Simulation summary

Hf3ZrO (Pm-3m); r²SCAN+rVV10; mean density of states in a window of roughly ±0.4 eV centred on E_F: 0.670 states/eV per atom
LaSn2Sb (lanthanum tin antimonide) (P4/mmm, No. 123), Ge-for-Sb substitution, 1/8 substitution; PBEsol; mean density of states in a window of roughly ±0.4 eV centred on E_F: 0.619 states/eV per atom
intermetallic Co3Ni3In2 (Fmmm, No. 69); PBEsol; mean density of states in a window of roughly ±0.4 eV centred on E_F: 1.269 states/eV per atom; spin polarization around the Fermi energy: -67.77 %; highest spin moment of any atom: 1.481 μ_B
Ag2V3S6Se (P31m, No. 157), neutral Ag antisite on the vanadium site, 36 atoms per supercell; TM; mean density of states in a window of roughly ±0.4 eV centred on E_F: 0.330 states/eV per atom